DFT results

When the thallium neptunium molybdenum oxide TlNpMoO6 in P-31c is calculated with r²SCAN+U, the formation energy is -2.16 eV per atom.
We ran r²SCAN+rVV10 on Rb2PtBr3Cl in Amm2 and found that its formation energy is -1.37 eV per atom.
When the Gd-Cu-Sn compound GdCu2Sn2 in P4/nmm is calculated with DFT-r2SCAN, the formation energy is -0.37 eV per atom.
When the copper magnesium zinc oxide CuMg14ZnO16 in P4/mmm is calculated with DFT-r2SCAN, the formation energy is -2.73 eV per atom.
We ran r²SCAN+rVV10 on the strontium yttrium sulfide Sr3Y4S8 in C2/m and found that its formation energy is -2.37 eV per atom.
We ran DFT-r2SCAN on Mg2Zn3 in Fdd2 and found that its formation energy is -0.06 eV per atom.
When the strontium bismuth zirconium oxide SrBi2ZrO6 in R3 is calculated with DFT-r2SCAN, the formation energy is -2.35 eV per atom.
We ran r²SCAN+U on Ce2PuO4Se in P4/mmm and found that its formation energy is -3.49 eV per atom.
We ran DFT-r2SCAN on the Sr-La-Ru compound SrLa2Ru in R3m and found that its formation energy is -0.18 eV per atom.
We ran DFT-r2SCAN on the lanthanum gallium germanide La3Ga2Ge3 in I4cm and found that its formation energy is -0.85 eV per atom.
When La3Hg2 in I4/mmm is calculated with DFT-r2SCAN, the formation energy is -0.47 eV per atom.
We ran r²SCAN+rVV10 on Sr2La4Bi3O2 in I4/mmm and found that its formation energy is -1.87 eV per atom.
When the lithium cadmium scandium chloride LiCdScCl6 in P-31c is calculated with DFT-r2SCAN, the formation energy is -1.98 eV per atom.
We ran r²SCAN+rVV10 on NaBa3O2 in Cmcm and found that its formation energy is -1.84 eV per atom.
When the ruthenium selenide RuSe2 in C2/m is calculated with r²SCAN+rVV10, the formation energy is -0.40 eV per atom. Experimentally, RuSe2 (Pa-3) has a formation enthalpy of -0.6056 eV/atom (298.15 K, weighted average of second- and third-law evaluations, selenium vapour pressure).
When the Ba-Ag-Ga compound Ba5Ag2Ga in I4/mcm is calculated with DFT-r2SCAN, the formation energy is -0.24 eV per atom.